Computed values

formula & system & theory & remark & result \\
\hline
O_i near the amorphous SiO2/amorphous InGaZnO4 interface, model 2 & 1.1 Å deep in a-InGaZnO4 from interface 2, coordination 2 In + 1 Zn (q = +2), 2 In + 1 Zn (q = -2) & HSE06 & one site in one model; the defect moves or rebonds away from this site; not converged with the cell's size; this method missed its lab check & effective correlation energy U for defect charge q = 0 1.08 eV; effective correlation energy U for defect charge q = -1 -0.79 eV \\
substitutional N at the O site in a-InGaZnO with In:Ga:Zn = 5:1:3 & where the host O had one 1.88 Å bond to Ga and three bonds to In of 2.16, 2.18 and 2.23 Å & HSE06 (relaxed in HSE06) & a learned potential made the glass; not checked against measurements, and a related check on crystals missed; one site in one model & effective U parameter (correlation energy) -0.10 eV \\
one N atom replacing one O atom in a-InGaZnO4 at a reduced density of 4.75 g/cm³ & site-averaged & r2SCAN & a learned potential made the glass; not checked against measurements, and a related check on crystals missed; a single hole may be bound too weakly & effective U parameter (correlation energy) 0.66 eV \\
a Si vacancy near the interface of SiO2 on 4H-SiC(11-20) & 6.8 Å into the 4H-SiC from interface 2, at a site bonded to 4 C & TASK & one site in one model; the defect moves or rebonds away from this site; the same calculation in HSE06 missed its lab check & effective correlation energy U for defect charge q = +1 0.77 eV; effective correlation energy U for defect charge q = 0 -0.90 eV; effective correlation energy U for defect charge q = -1 1.05 eV \\
near-interface oxygen vacancy in a-Al2O3/a-InGa3Zn2O8 & mixed Ga/Zn coordination (1 Ga, 2 Zn), 2.6 Å inside a-InGa3Zn2O8 from interface 1 & r2SCAN & one site in one model; includes a wider rearrangement of the stack; not converged with the cell's size; a lower structure may be missing; the same calculation in HSE06 missed its lab check & effective correlation energy U for defect charge q = +1 -1.07 eV \\
SiO2 on (001)-oriented Si (structure model 3) & Si dangling bond (backed by three Si, a centre of the Pb family) near the interface, d_int = 0.9 Å (in Si, from interface #1) & HISS & one site in one model; the same calculation in HSE06 failed its lab check & effective correlation energy U for defect charge q = 0 1.12 eV \\
substitutional N at the O site in a-InGaZnO with In:Ga:Zn = 2:1:1 & 3-fold O site, pre-defect bonds to In of 2.02/2.06/2.12 Å & DD-PBE0 & a learned potential made the glass; not checked against measurements, and a related check on crystals missed; a single hole may be bound too weakly; one site in one model & effective U parameter (correlation energy) -0.29 eV \\
O_i in a-In-Ga-O (In:Ga = 1:5) & site that at defect charge 0 hosts a peroxo group, with two O–Ga bonds of 1.93 and 2.01 Å from one O and two of 1.94 and 2.18 Å from the other & HSE06 & a learned potential made the glass; not checked against measurements, and a related check on crystals missed; a single hole may be bound too weakly; one site in one model & effective U parameter (correlation energy) -1.01 eV \\
interstitial O in amorphous In-Ga-Zn-O with an In:Ga:Zn atomic ratio of 3:2:1 & peroxide when q = 0, with d(O–In) = 2.10, 2.12 Å for one O, d(O–Zn) = 2.18 Å and d(O–In) = 2.21 Å for the other & HSE06 (relaxed in HSE06) & a learned potential made the glass; not checked against measurements, and a related check on crystals missed; one site in one model; a lower form of another sort isn't counted & effective U parameter (correlation energy) -0.87 eV \\
one N atom replacing one O atom in amorphous In-Ga oxide (In:Ga atomic ratio 1:1) & in place of an O atom that had two Ga neighbors at 1.84 and 1.84 Å and one In neighbor at 2.18 Å & HISS & a learned potential made the glass; not checked against measurements, and a related check on crystals missed; a single hole may be bound too weakly; one site in one model; includes a lasting rearrangement of the glass & effective U parameter (correlation energy) 0.33 eV \\
O vacancy in the near-interface region of crystalline monoclinic HfO2(001) on amorphous SiO2 & 4.8 Å from interface 1 in a-SiO2, coordinated by 2 Si & TASK & one site in one model; the same calculation in HSE06 missed its lab check & effective correlation energy U for defect charge q = +1 -0.38 eV \\
N on O's site in amorphous In-Ga-Zn oxide (In:Ga:Zn = 2:1:3) & at an O site originally bonded to Ga at 1.86 Å, Zn at 1.95 Å, Ga at 1.95 Å & HSE06 & a learned potential made the glass; not checked against measurements, and a related check on crystals missed; a single hole may be bound too weakly; one site in one model & effective U parameter (correlation energy) -0.63 eV \\
single N-for-O substitution in amorphous-phase Ga2O3 & 3-fold O site, pre-defect bonds to Ga of 1.81/1.89/1.90 Å & HISS & a learned potential made the glass; not checked against measurements, and a related check on crystals missed; a single hole may be bound too weakly; one site in one model & effective U parameter (correlation energy) 0.23 eV \\
O_i in a-In-Ga-O (In:Ga = 2:1) & at a site where it rests at charge 0 as a peroxide ion, with O bonded to Ga at 2.03 Å, In at 2.17 Å, In at 2.58 Å, and O bonded to Ga at 2.13 Å, In at 2.23 Å & r2SCAN & a learned potential made the glass; not checked against measurements, and a related check on crystals missed; a single hole may be bound too weakly; one site in one model & effective U parameter (correlation energy) -1.05 eV \\
interstitial O2 molecule in 1:4:1 amorphous In-Ga-Zn oxide (ratio In:Ga:Zn) & site: beside a void, form at q = 0: triplet O2, metal bonds: none on either O & HSE06 & a learned potential made the glass; not checked against measurements, and a related check on crystals missed; one site in one model & effective U parameter (correlation energy) -0.01 eV \\
(O2)_i in a-InGaO (In:Ga = 3:1) & next to a void, where at charge 0 it settles as molecular O2 in the triplet state, one O lacking metal bonds and the other forming a 2.49 Å bond to In & HSE06 (relaxed in HSE06) & a learned potential made the glass; not checked against measurements, and a related check on crystals missed; one site in one model & effective U parameter (correlation energy) 0.34 eV \\
substitutional N at the O site in a-InGaZnO with In:Ga:Zn = 1:1:2 & site-averaged & HISS & a learned potential made the glass; not checked against measurements, and a related check on crystals missed; a single hole may be bound too weakly & effective U parameter (correlation energy) 0.30 eV \\
an N vacancy near the interface of SiO2 on the polar faces of GaN & 5.9 Å into the GaN from interface 2, the N face, (000-1), of GaN against SiO2, at a site bonded to 4 Ga & r2SCAN & one site in one model; not converged with the cell's size; an unsure charge correction; the same calculation in HSE06 missed its lab check & effective correlation energy U for defect charge q = +2 -0.10 eV \\
interstitial H near the interface of SiO2 on Si0.75Ge0.25(001) strained to Si & 2.0 Å into the amorphous SiO2 from interface 2, bonded to 1 O at charge +1, bonded to 1 H at charge -1 & TASK & one site in one model; the defect moves or rebonds away from this site; its depth differs with its charge; the same calculation in HSE06 missed its lab check & effective correlation energy U for defect charge q = 0 0.34 eV \\
interstitial hydrogen near the interface between HfO2 and Si(001) & 0.9 Å into the Si from interface 1, the upper (001) face of Si against HfO2, bonded to 1 O at charge +1, bonded to 1 Si at charge -1 & HISS & one site in one model; its depth differs with its charge; the same calculation in HSE06 missed its lab check & effective correlation energy U for defect charge q = 0 -1.86 eV \\
N on O's site in amorphous In-Ga oxide (In:Ga = 1:2) & at an O site originally bonded to Ga at 1.86 Å, Ga at 1.87 Å, Ga at 2.06 Å & DD-PBE0 & a learned potential made the glass; not checked against measurements, and a related check on crystals missed; a single hole may be bound too weakly; one site in one model & effective U parameter (correlation energy) 0.28 eV \\
single oxygen vacancy near the interface between (100)-oriented orthorhombic Hf0.5Zr0.5O2 and the amorphous SiO2 beneath it & 2.1 Å from interface 2 in a-SiO2, coordinated by 2 Si & HISS & one site in one model; not converged with the cell's size; the same calculation in HSE06 missed its lab check & effective correlation energy U for defect charge q = +1 -1.81 eV \\
an interstitial O2 molecule in amorphous In-Zn oxide (In:Zn = 1:5) & at a site beside a void where it rests at charge 0 as a triplet O2 molecule, with O bonded to no metal, and O bonded to Zn at 2.34 Å & r2SCAN & a learned potential made the glass; not checked against measurements, and a related check on crystals missed; one site in one model; includes a lasting rearrangement of the glass & effective U parameter (correlation energy) 1.37 eV \\
Si_2O≡Si dangling bond near the interface in Si(001)/SiO2/HfO2 & depth 0.6 Å in the Si, upper (001) face against SiO2, interface 1 & HSE06 & one site in one model; this method failed its lab check & effective correlation energy U for defect charge q = 0 0.95 eV \\